crystal & symmetry & system & theory & remark & surface energy [J/m2] \\
\hline
La2AsSb & P4/mmm & (110) surface, 12.6 Å film & PET-OMat-S (machine-learned potential) & - & 0.47 \\
orthorhombic LaZn$_{2}$GaGe & Imm2 & (100) facet, 8.5 Å film & BLYP & doubtful: it includes the strain energy of another functional's geometry & 0.59 \\